Relaxed structures from a DFT study of a Ga vacancy near the interface of SiO2 on GaN(1-100)

They can include metastable forms and reference structures, such as a clean host or a free molecule. Learned potentials proposed many of the starting structures, and made any amorphous part.

A periodic cell (Ga79H4N80O70Si35, charge +1), relaxed in r2SCAN:
268
Lattice="12.7344 0 0 0 10.3688 0 -0.7418 0.9081 25.2844" pbc="T T T"
N 10.956 4.702 0.446
N 1.489 4.814 0.617
N 4.636 4.878 0.633
Ga 1.419 8.087 0.624
N 1.463 10.097 0.643
Ga 1.531 2.884 0.712
N 7.769 4.606 0.733
Ga 10.977 7.927 0.68
Ga 7.786 8.028 0.688
N 10.916 9.893 0.724
Ga 10.983 2.775 0.77
Ga 4.7 2.928 0.791
Ga 4.604 8.098 0.789
N 4.669 10.05 0.823
N 7.749 10.001 0.926
Ga 7.833 2.718 1.073
Ga 12.562 5.397 1.423
Ga 12.555 0.302 1.589
N 3.088 2.264 1.644
Ga 9.387 5.352 1.571
Ga 3.04 5.549 1.569
N 9.379 7.3 1.643
N 12.592 7.35 1.621
Ga 3.034 0.317 1.683
Ga 6.226 5.45 1.66
N 6.205 7.393 1.68
N 2.965 7.483 1.662
Ga 9.387 0.188 1.772
Ga 6.189 0.278 1.849
N 9.516 2.132 1.876
N 6.172 2.214 1.858
N -0.029 2.384 1.858
N -0.05 2.9 3.287
N -0.091 4.517 3.276
Ga 2.988 2.916 3.428
N 9.399 4.701 3.44
N 3.025 4.854 3.398
Ga 12.526 8.013 3.438
N 12.454 10.012 3.423
N 6.181 4.808 3.497
Ga 9.368 7.926 3.485
Ga 6.176 8.002 3.523
Ga 2.946 8.058 3.496
N 2.922 10.036 3.497
Ga 6.149 2.86 3.626
N 6.129 9.949 3.615
N 9.33 9.893 3.565
Ga 9.48 2.727 3.712
N 1.184 2.381 4.108
Ga 1.286 0.317 4.324
Ga 11.004 5.306 4.329
Ga 1.411 5.403 4.312
Ga 10.882 0.253 4.441
N 4.494 2.217 4.439
Ga 7.801 5.389 4.404
Ga 4.581 5.468 4.398
N 7.774 7.338 4.423
N 10.993 7.28 4.376
N 1.356 7.364 4.383
N 4.543 7.411 4.412
Ga 7.738 0.21 4.481
Ga 4.518 0.26 4.456
N 7.75 2.164 4.477
Ga 10.821 2.742 6.136
Ga 1.255 2.871 6.127
N 10.931 4.716 6.171
N 1.347 4.802 6.155
N 4.541 4.801 6.223
N 7.744 4.759 6.237
Ga 1.352 8.021 6.222
Ga 10.941 7.963 6.224
N 10.909 9.929 6.236
N 1.329 10.003 6.154
Ga 7.712 2.807 6.297
Ga 4.503 2.85 6.259
Ga 4.532 8.023 6.263
Ga 7.742 7.982 6.265
N 7.721 9.931 6.29
N 4.51 9.972 6.263
N 2.852 2.204 7.054
N 12.439 2.173 7.055
Ga 2.934 5.439 7.123
Ga 9.344 5.383 7.146
Ga 12.497 5.407 7.128
N 9.356 7.337 7.147
Ga 2.905 10.615 7.135
Ga 12.495 10.586 7.143
N 6.097 2.183 7.16
N 9.295 2.156 7.201
Ga 6.146 5.417 7.154
N -0.209 7.364 7.182
N 2.927 7.392 7.176
N 6.126 7.365 7.161
Ga 6.111 10.594 7.169
Ga 9.314 10.573 7.182
Ga 2.901 2.829 8.92
Ga 12.456 2.82 8.93
N 2.924 4.785 8.941
Ga 6.122 2.827 8.993
Ga 9.306 2.815 9.029
N -0.248 4.774 8.959
N 6.143 4.778 8.985
N 9.331 4.763 8.987
Ga -0.203 8.001 9.047
Ga 2.927 8.02 9.045
Ga 6.116 8.001 9.007
Ga 9.349 7.987 8.988
N 9.32 9.941 8.997
N -0.235 9.951 8.966
N 2.916 9.968 8.959
N 6.109 9.951 8.981
N 1.316 2.167 9.814
N 4.504 2.174 9.83
N 7.699 2.193 9.946
N 10.905 2.179 9.919
Ga 1.342 5.441 9.891
Ga 4.527 5.427 9.866
Ga 7.743 5.387 9.934
Ga 10.907 5.393 9.943
N 7.74 7.338 9.85
N 10.935 7.346 9.939
Ga 1.344 10.57 9.922
Ga 4.509 10.582 9.896
Ga 7.702 10.605 9.878
Ga 10.916 10.588 9.905
N 4.516 7.378 9.965
N 1.375 7.386 10.061
Ga 4.512 2.829 11.645
Ga 1.338 2.854 11.61
Ga 7.749 8.014 11.641
N 1.332 4.816 11.695
N 4.531 4.786 11.663
N 1.354 9.919 11.74
N 4.496 9.944 11.711
N 10.922 9.935 11.714
N 7.692 9.959 11.669
Ga 7.68 2.817 11.813
Ga 10.915 2.832 11.767
N 7.763 4.759 11.791
N 10.882 4.778 11.789
Ga 4.544 8.009 11.84
Ga 10.935 7.987 11.768
Ga 1.387 8 12.012
N 2.91 2.209 12.495
N -0.195 2.131 12.6
N 9.31 2.13 12.629
Ga 2.953 5.399 12.644
Ga 6.117 5.36 12.645
N 6.222 7.316 12.596
N 9.299 7.404 12.641
Ga 9.297 10.565 12.588
N 6.053 2.122 12.703
Ga -0.239 5.356 12.74
Ga -0.231 10.532 12.686
Ga 6.101 10.528 12.656
Ga 2.927 10.599 12.71
Ga 9.32 5.424 12.811
N -0.266 7.308 12.899
N 3.072 7.354 13.1
H 9.345 2.404 13.614
Si 2.862 2.844 14.145
O 2.855 4.431 14.141
Si 0.008 2.748 14.236
O -0.205 4.331 14.24
O 5.964 4.387 14.171
Si 6.347 7.947 14.247
O 6.062 9.519 14.177
O 9.139 9.759 14.184
H 2.852 10.254 14.183
Si 5.728 2.814 14.319
Si 9.197 8.163 14.253
O -0.249 9.604 14.26
Si 12.131 8.063 14.512
O 9.471 5.037 14.587
O 1.478 2.276 14.765
O 4.241 2.328 14.797
O 5.186 7.055 14.934
Si 3.61 7.467 14.892
O 7.805 7.58 14.878
O 10.586 7.739 14.937
O 11.619 1.932 15.059
O 6.647 2.128 15.423
O 3.672 8.903 15.689
O 0.156 7.377 15.752
O 2.834 6.43 15.851
Si 9.353 4.72 16.164
O 7.898 4.112 16.476
Si 11.364 2.312 16.61
O 10.403 3.58 16.626
Si 7.252 2.692 16.81
O 8.222 1.471 17.165
O 0.045 2.712 17.268
O 9.556 5.895 17.259
Si 3.895 9.155 17.296
O 10.762 1.058 17.426
Si 0.091 7.582 17.374
Si 2.775 6.405 17.485
O 0.404 9.157 17.578
O 2.799 10.29 17.673
O 1.233 6.578 17.94
O 6.272 2.976 18.047
O 3.623 7.699 17.974
O 5.294 9.617 18.002
Si 9.349 1.094 18.217
O 3.409 5.086 18.166
O 11.467 7.288 18.174
Si 1.435 9.981 18.494
Si 10.106 6.547 18.628
Si 0.43 2.498 18.822
O 9.055 10.041 18.85
O 0.799 0.955 19.084
O 1.645 3.45 19.159
O 8.955 7.529 19.191
O 9.395 2.257 19.349
O 4.159 2.818 19.422
Si 3.102 4.027 19.363
Si 5.748 2.577 19.513
Si 5.644 9.864 19.595
O 1.83 8.997 19.694
O 6.071 1.036 19.82
O 11.937 2.937 19.758
O 10.442 5.594 19.926
Si 8.566 8.921 19.885
O 6.948 9.001 20.071
Si 10.585 2.408 20.44
O 4.317 9.599 20.514
O 6.42 3.439 20.723
O 3.133 4.706 20.823
Si 2.929 8.806 20.841
O 3.334 7.268 20.948
O 10.877 0.937 21.009
O 8.186 5.36 21.191
O 5.502 5.84 21.229
Si 9.787 5.093 21.327
O 9.424 9.119 21.274
O 10.095 3.509 21.514
Si 6.71 4.799 21.54
Si 3.904 5.909 21.531
O 12.079 9.026 21.806
Si 10.721 9.934 21.838
O 2.093 9.215 22.159
O 10.4 5.779 22.707
Si 0.613 9.347 22.799
O 3.535 5.812 23.122
O 0.347 10.936 23.131
O 6.707 4.66 23.171
O 10.59 10.441 23.375
O 2.649 0.991 23.893
O 5.51 11.161 23.912
O 8.314 11.151 23.878
O 8.321 6.565 23.977
Si 9.926 6.455 24.105
O 5.705 6.827 24.162
O 0.585 8.495 24.175
Si 1.099 1.351 24.289
Si 6.944 5.815 24.267
Si 9.852 1.073 24.367
O 0.731 2.904 24.423
Si 4.107 6.653 24.362
O 10.484 7.914 24.401
Si 4.087 1.366 24.503
O 4.166 2.961 24.528
O 3.543 8.135 24.509
H 7.137 8.763 24.462
Si 6.943 1.243 24.587
O 10.308 2.614 24.561
O 7.092 2.809 24.769
H 0.787 6.049 24.931

A periodic cell (Ga79H4N80O70Si35, charge +1), relaxed in r2SCAN:
268
Lattice="12.7344 0 0 0 10.3688 0 -0.7418 0.9081 25.2844" pbc="T T T"
Ga 1.424 2.776 0.405
N 10.844 4.788 0.434
N 1.528 10.004 0.511
N 1.361 4.72 0.592
N 4.55 4.851 0.594
Ga 1.423 8.016 0.562
N 12.321 1.907 0.716
N 7.685 4.65 0.698
Ga 10.915 7.881 0.673
Ga 7.734 8.064 0.666
N 10.865 9.828 0.7
Ga 4.551 2.891 0.762
Ga 10.739 2.937 0.769
Ga 4.546 8.074 0.798
N 4.662 10.027 0.79
N 7.742 10.045 0.879
Ga 7.669 2.76 0.996
Ga 12.573 0.096 1.459
Ga 12.501 5.433 1.487
Ga 3.001 0.283 1.648
N 2.884 2.24 1.606
Ga 9.27 5.428 1.581
Ga 2.943 5.465 1.567
Ga 6.134 5.459 1.642
N 9.312 7.347 1.638
N 12.564 7.399 1.564
N 2.918 7.409 1.659
N 6.167 7.403 1.662
Ga 9.361 0.21 1.76
Ga 6.16 0.281 1.826
N 6.056 2.222 1.828
N 9.358 2.166 1.761
N 12.493 4.942 3.325
N 12.53 9.991 3.345
Ga 2.897 2.873 3.447
N 2.953 4.816 3.404
N 9.319 4.792 3.422
Ga 12.525 7.985 3.429
N 6.13 4.823 3.478
Ga 2.928 8.023 3.491
Ga 6.149 8.014 3.519
Ga 9.335 7.981 3.491
N 9.341 9.93 3.537
N 2.958 9.986 3.456
Ga 6.107 2.879 3.603
Ga 9.363 2.855 3.572
N 6.145 9.964 3.594
Ga 1.322 5.405 4.329
Ga 10.947 5.396 4.349
Ga 10.963 0.245 4.395
Ga 1.345 0.264 4.362
Ga 4.52 0.256 4.441
N 4.499 2.213 4.431
N 7.729 2.2 4.446
Ga 7.74 5.436 4.404
Ga 4.52 5.451 4.394
N 1.353 7.391 4.414
N 4.529 7.398 4.409
N 7.743 7.377 4.425
N 10.944 7.376 4.392
Ga 7.757 0.24 4.465
N 10.8 2.126 4.52
N 1.473 2.16 4.46
Ga 1.337 2.847 6.222
N 1.35 4.799 6.19
N 4.54 4.801 6.226
N 7.743 4.789 6.233
N 10.923 4.793 6.206
Ga 10.948 8.005 6.248
N 1.354 9.97 6.203
N 10.948 9.951 6.232
Ga 4.521 2.847 6.262
Ga 7.748 2.837 6.282
Ga 10.94 2.84 6.257
Ga 1.359 8.015 6.257
Ga 4.531 8.024 6.263
Ga 7.743 8.017 6.271
N 4.529 9.977 6.255
N 7.747 9.969 6.278
Ga 2.935 5.435 7.143
N 2.94 2.199 7.162
N 6.135 2.201 7.157
N 9.329 2.195 7.203
N 12.51 2.192 7.174
Ga 6.143 5.431 7.155
Ga 9.342 5.423 7.162
Ga 12.506 5.428 7.157
N -0.207 7.377 7.21
N 2.944 7.389 7.201
N 6.13 7.382 7.165
N 9.35 7.375 7.159
Ga 2.93 10.612 7.161
Ga 6.131 10.61 7.163
Ga 9.357 10.608 7.164
Ga 12.52 10.604 7.167
Ga -0.236 2.835 9.002
Ga 2.944 2.841 8.985
Ga 6.147 2.842 8.997
Ga 9.329 2.837 9.044
N -0.234 4.791 8.997
N 2.94 4.797 8.974
N 6.154 4.794 8.99
N 9.339 4.785 9.002
Ga 6.127 8.016 9.013
Ga 9.359 8.016 8.997
N -0.215 9.964 8.997
N 2.942 9.97 8.988
N 6.129 9.967 8.981
N 9.342 9.971 8.992
Ga -0.191 8.015 9.069
Ga 2.942 8.024 9.066
N 1.358 2.175 9.875
N 4.552 2.183 9.872
Ga 4.543 5.44 9.885
Ga 7.752 5.406 9.943
Ga 1.356 5.455 9.92
N 7.75 7.358 9.862
Ga 1.367 10.579 9.947
Ga 4.535 10.592 9.914
Ga 7.723 10.622 9.879
Ga 10.934 10.607 9.921
N 7.72 2.209 9.956
N 10.919 2.198 9.954
Ga 10.916 5.412 9.963
N 4.536 7.39 9.985
N 10.94 7.365 9.957
N 1.389 7.399 10.086
Ga 4.54 2.842 11.676
Ga 1.363 2.866 11.655
N 1.347 4.829 11.727
N 4.548 4.799 11.685
Ga 7.76 8.03 11.652
N 10.936 9.95 11.734
N 4.516 9.955 11.732
N 7.709 9.975 11.675
Ga 7.698 2.831 11.825
Ga 10.928 2.846 11.796
N 7.772 4.773 11.801
N 10.893 4.793 11.813
Ga 10.945 8.001 11.784
N 1.373 9.929 11.769
Ga 4.561 8.02 11.856
Ga 1.4 8.009 12.031
N 2.939 2.222 12.532
N -0.177 2.142 12.628
N 6.237 7.329 12.616
Ga 9.311 10.579 12.601
N 6.077 2.133 12.729
N 9.322 2.144 12.652
Ga 2.97 5.408 12.665
Ga 6.133 5.373 12.664
N 9.308 7.419 12.657
Ga -0.216 10.542 12.708
Ga 6.121 10.54 12.672
Ga 2.949 10.611 12.729
Ga -0.228 5.367 12.764
Ga 9.327 5.438 12.821
N -0.256 7.32 12.92
N 3.087 7.363 13.118
H 9.346 2.415 13.638
Si 2.885 2.858 14.178
O 2.877 4.446 14.167
O 5.987 4.399 14.192
O 6.079 9.532 14.195
O 9.148 9.773 14.198
H 2.873 10.272 14.205
Si 0.024 2.758 14.261
Si 5.751 2.827 14.34
O -0.201 4.341 14.267
Si 6.36 7.96 14.265
Si 9.205 8.177 14.267
O -0.236 9.612 14.284
Si 12.138 8.071 14.53
O 9.442 5.04 14.601
O 1.497 2.295 14.797
O 4.265 2.347 14.834
Si 3.622 7.47 14.9
O 7.817 7.595 14.901
O 5.2 7.066 14.954
O 10.592 7.75 14.954
O 11.633 1.931 15.074
O 6.673 2.132 15.438
O 3.68 8.913 15.685
O 0.153 7.374 15.773
O 2.844 6.441 15.869
Si 9.331 4.723 16.174
O 7.876 4.131 16.525
Si 11.356 2.323 16.614
O 10.36 3.559 16.623
Si 7.266 2.686 16.831
O 8.253 1.472 17.164
O 0.023 2.775 17.267
O 9.573 5.893 17.267
Si 3.891 9.173 17.288
Si 0.089 7.587 17.392
O 10.789 1.066 17.455
Si 2.781 6.419 17.502
O 0.38 9.17 17.58
O 2.787 10.306 17.648
O 1.241 6.597 17.961
O 3.62 7.724 17.978
O 5.283 9.636 18.009
O 6.293 2.924 18.081
Si 9.364 1.076 18.223
O 3.418 5.103 18.191
O 11.478 7.274 18.214
Si 1.422 10.014 18.468
Si 10.114 6.526 18.645
Si 0.415 2.538 18.813
O 9.066 10.009 18.826
O 0.797 0.996 19.046
O 1.611 3.508 19.162
O 8.961 7.5 19.219
O 4.11 2.747 19.32
Si 3.102 3.999 19.345
O 9.385 2.212 19.386
Si 5.696 2.535 19.517
Si 5.625 9.83 19.609
O 1.805 9.054 19.687
O 11.921 2.947 19.765
O 6.014 1.004 19.884
O 10.424 5.55 19.938
Si 8.563 8.906 19.874
O 6.949 8.985 20.059
Si 10.593 2.378 20.452
O 4.317 9.487 20.529
O 6.304 3.432 20.737
O 3.251 7.141 20.748
O 3.216 4.58 20.843
Si 2.908 8.703 20.783
O 10.932 0.903 20.995
O 8.155 5.277 21.176
O 5.492 5.889 21.191
Si 9.755 5.045 21.33
O 9.408 9.13 21.27
O 10.098 3.463 21.55
Si 6.65 4.798 21.523
Si 3.887 5.88 21.474
O 12.056 8.919 21.76
Si 10.747 9.889 21.798
O 2.086 8.961 22.147
O 10.332 5.749 22.719
Si 0.608 9.177 22.755
O 0.425 10.784 23.037
O 3.483 5.861 23.058
O 6.609 4.707 23.154
O 10.655 10.41 23.344
O 2.772 11.167 23.756
O 8.42 0.971 23.864
O 8.233 6.604 23.916
O 5.572 11.165 23.866
Si 1.236 1.217 24.143
Si 9.834 6.492 24.074
O 5.617 6.883 24.145
O 0.517 8.342 24.137
O 1.018 2.8 24.153
Si 6.854 5.871 24.237
Si 4.02 6.666 24.336
O 10.389 7.952 24.345
Si 9.952 0.984 24.384
H 7.132 8.813 24.437
Si 4.122 1.303 24.458
O 4.107 2.899 24.52
O 3.451 8.14 24.512
Si 6.975 1.297 24.553
O 10.722 2.547 24.637
O 7.053 2.87 24.692
H 0.627 6.054 24.942

A periodic cell (Ga79H4N80O70Si35, charge +1), relaxed in r2SCAN:
268
Lattice="12.7344 0 0 0 10.3688 0 -0.7418 0.9081 25.2844" pbc="T T T"
N 10.884 4.711 0.387
Ga 10.877 2.744 0.552
N 1.412 4.762 0.641
N 4.577 4.848 0.617
Ga 10.926 7.934 0.628
Ga 1.408 8.045 0.588
N 10.845 9.883 0.627
N 1.475 10.03 0.593
Ga 1.426 2.815 0.676
N 7.714 4.615 0.68
Ga 7.737 8.021 0.691
Ga 4.597 2.891 0.782
Ga 4.554 8.069 0.797
N 4.624 10.021 0.824
Ga 7.729 2.703 0.917
N 7.697 9.987 0.896
N 12.506 2.135 1.33
Ga 12.483 5.41 1.417
Ga 12.519 0.237 1.475
Ga 9.34 5.364 1.524
Ga 6.174 5.432 1.636
Ga 2.975 5.491 1.582
N 9.344 7.308 1.614
N 12.552 7.387 1.565
Ga 9.351 0.211 1.707
Ga 2.988 0.289 1.685
N 2.99 2.242 1.676
N 9.402 2.157 1.705
N 2.926 7.429 1.671
N 6.164 7.376 1.679
Ga 6.15 0.274 1.829
N 6.115 2.212 1.818
N 12.519 5.004 3.309
N 2.983 4.824 3.425
N 9.351 4.78 3.402
Ga 12.536 7.991 3.411
N 12.526 9.973 3.363
Ga 9.405 2.838 3.484
Ga 2.956 2.878 3.481
N 6.16 4.812 3.482
Ga 2.947 8.03 3.497
Ga 6.163 8.007 3.517
Ga 9.35 7.964 3.451
N 9.353 9.918 3.51
N 2.966 9.988 3.494
Ga 6.156 2.87 3.583
N 6.152 9.957 3.606
Ga 1.36 5.421 4.331
Ga 10.951 5.395 4.336
Ga 7.779 0.231 4.446
Ga 10.968 0.222 4.376
Ga 1.339 0.264 4.363
N 7.778 2.191 4.437
Ga 7.775 5.426 4.383
Ga 4.556 5.452 4.396
N 1.364 7.397 4.415
N 4.546 7.398 4.421
N 7.767 7.37 4.415
N 10.958 7.373 4.386
Ga 4.538 0.255 4.454
N 10.804 2.11 4.517
N 1.516 2.159 4.486
N 4.553 2.211 4.453
Ga 10.956 2.844 6.249
Ga 1.359 2.856 6.235
N 1.369 4.806 6.192
N 4.564 4.805 6.234
N 7.768 4.79 6.224
N 10.944 4.794 6.197
Ga 10.961 8.004 6.237
N 1.367 9.977 6.214
N 10.958 9.955 6.227
Ga 7.778 2.838 6.263
Ga 4.556 2.853 6.271
Ga 1.374 8.022 6.255
Ga 4.55 8.027 6.266
Ga 7.764 8.016 6.255
N 4.547 9.979 6.271
N 7.765 9.969 6.27
Ga 2.958 5.443 7.14
Ga 6.171 5.435 7.149
N -0.21 2.197 7.172
N 2.966 2.204 7.164
N 6.17 2.203 7.158
N 9.353 2.197 7.197
Ga 9.36 5.426 7.154
Ga 12.523 5.435 7.151
N -0.195 7.383 7.208
N 2.958 7.395 7.202
N 6.153 7.386 7.163
N 9.368 7.377 7.156
Ga -0.204 10.607 7.164
Ga 2.947 10.617 7.161
Ga 6.155 10.613 7.159
Ga 9.37 10.608 7.157
Ga -0.223 2.843 8.998
Ga 6.172 2.849 8.993
Ga 9.348 2.844 9.037
Ga 2.963 2.851 8.985
N -0.218 4.798 8.991
N 2.956 4.804 8.972
N 6.173 4.8 8.987
N 9.357 4.791 8.996
Ga 6.147 8.022 9.007
Ga 9.374 8.021 8.99
N -0.202 9.971 8.997
N 2.957 9.977 8.992
N 6.148 9.973 8.98
N 9.357 9.976 8.989
Ga -0.178 8.022 9.065
Ga 2.958 8.031 9.063
N 1.373 2.183 9.867
N 4.572 2.19 9.864
N 10.935 2.204 9.95
Ga 4.562 5.449 9.877
Ga 7.771 5.413 9.938
Ga 1.372 5.463 9.914
N 7.767 7.365 9.859
Ga 1.381 10.588 9.942
Ga 4.555 10.6 9.906
Ga 7.741 10.628 9.877
Ga 10.947 10.613 9.918
N 7.742 2.216 9.953
Ga 10.932 5.419 9.957
N 4.554 7.398 9.979
N 10.955 7.372 9.953
N 1.403 7.407 10.082
Ga 1.375 2.876 11.647
Ga 7.775 8.038 11.649
Ga 4.557 2.853 11.668
N 1.361 4.836 11.72
N 4.562 4.808 11.677
N 4.534 9.963 11.727
N 7.724 9.983 11.673
N 10.949 9.956 11.73
Ga 7.715 2.84 11.821
Ga 10.941 2.854 11.791
N 7.787 4.781 11.794
N 10.909 4.8 11.804
Ga 10.958 8.007 11.78
N 1.387 9.936 11.768
Ga 4.576 8.026 11.851
Ga 1.413 8.013 12.027
N 2.953 2.227 12.52
N -0.162 2.149 12.615
N 9.337 2.152 12.649
N 6.25 7.338 12.612
Ga 9.326 10.588 12.602
N 6.09 2.144 12.718
Ga 2.985 5.418 12.657
Ga 6.149 5.383 12.656
N 9.321 7.425 12.652
Ga -0.205 10.551 12.704
Ga 2.965 10.624 12.707
Ga 6.14 10.551 12.67
Ga -0.214 5.372 12.761
Ga 9.343 5.444 12.812
N -0.242 7.324 12.911
N 3.099 7.372 13.107
H 9.362 2.426 13.634
Si 2.894 2.865 14.168
O 5.986 4.411 14.182
O 2.882 4.451 14.156
O 6.091 9.542 14.189
O 9.159 9.778 14.195
H 2.902 10.271 14.192
Si 0.035 2.758 14.252
Si 5.758 2.839 14.33
O -0.186 4.341 14.259
Si 6.372 7.969 14.262
Si 9.217 8.182 14.264
O -0.217 9.615 14.274
Si 12.153 8.076 14.523
O 9.468 5.025 14.579
O 1.509 2.292 14.781
O 4.273 2.351 14.82
O 5.207 7.082 14.95
Si 3.627 7.482 14.894
O 7.828 7.599 14.894
O 10.606 7.756 14.944
O 11.645 1.917 15.049
O 6.678 2.143 15.421
O 3.674 8.929 15.674
O 0.169 7.378 15.76
O 2.847 6.449 15.852
Si 9.36 4.707 16.155
O 7.898 4.132 16.501
Si 11.367 2.29 16.597
O 10.382 3.537 16.597
Si 7.277 2.693 16.815
O 8.258 1.47 17.121
O 0.04 2.721 17.25
O 9.616 5.883 17.229
Si 3.893 9.183 17.285
O 10.785 1.03 17.418
Si 0.097 7.596 17.381
Si 2.785 6.425 17.488
O 0.396 9.178 17.561
O 2.79 10.313 17.651
O 1.245 6.6 17.947
O 3.631 7.726 17.962
O 5.287 9.648 17.991
O 6.302 2.939 18.061
Si 9.36 1.071 18.19
O 3.423 5.109 18.168
O 11.476 7.304 18.188
Si 1.429 10.003 18.476
Si 10.115 6.542 18.612
Si 0.427 2.517 18.805
O 9.029 10.016 18.795
O 0.806 0.978 19.072
O 1.634 3.484 19.122
O 8.929 7.503 19.133
O 9.393 2.233 19.321
Si 3.105 4.02 19.338
O 4.142 2.793 19.353
Si 5.728 2.555 19.511
Si 5.627 9.85 19.594
O 11.93 2.947 19.738
O 1.818 9.012 19.668
Si 8.546 8.894 19.832
O 6.042 1.019 19.853
O 10.432 5.593 19.913
O 6.933 8.978 20.04
Si 10.584 2.392 20.411
O 4.305 9.55 20.506
O 6.361 3.435 20.726
O 3.157 4.649 20.818
Si 2.906 8.767 20.814
O 10.892 0.908 20.942
O 3.28 7.216 20.874
O 8.159 5.332 21.146
O 5.481 5.856 21.218
O 9.419 9.088 21.206
Si 9.759 5.075 21.301
O 10.08 3.493 21.477
Si 6.68 4.801 21.523
Si 3.879 5.891 21.51
O 12.06 8.981 21.761
Si 10.712 9.902 21.77
O 2.066 9.14 22.137
O 10.345 5.766 22.686
Si 0.584 9.285 22.772
O 3.482 5.814 23.094
O 0.315 10.873 23.108
O 6.685 4.686 23.154
O 10.531 10.412 23.292
O 2.638 0.876 23.836
O 8.201 11.016 23.809
O 8.264 6.623 23.925
O 5.427 11.065 23.882
Si 9.87 6.474 24.069
O 5.631 6.844 24.128
O 0.549 8.425 24.143
Si 1.107 1.284 24.247
Si 6.894 5.865 24.229
Si 9.735 1.015 24.26
O 10.038 2.594 24.325
O 0.835 2.858 24.351
Si 4.038 6.641 24.351
O 10.445 7.928 24.35
Si 6.859 1.165 24.53
Si 4.034 1.303 24.49
O 4.08 2.899 24.531
O 3.47 8.119 24.516
H 7.064 8.734 24.465
O 6.962 2.738 24.644
H 0.715 6 24.957
